Calculated properties

Within PBEsol, fully quasi-harmonic, rock-salt SnSb in Fm-3m is found to have a mean linear thermal expansion at 300 K in the full quasi-harmonic approximation by PBEsol of 18.8 10⁻⁶/K. As measured, SnSb (phase not stated) has a linear thermal expansion coefficient of 15.8 10⁻⁶/K (298 K). GaAl3 in Pm-3m was studied in PBEsol, fully quasi-harmonic, where its mean linear thermal expansion at 300 K in the full quasi-harmonic approximation by PBEsol equals 28.8 10⁻⁶/K. Within PBEsol, fully quasi-harmonic, CaCeHg2 in Fm-3m is found to have a mean linear thermal expansion at 300 K in the full quasi-harmonic approximation by PBEsol of 17.3 10⁻⁶/K.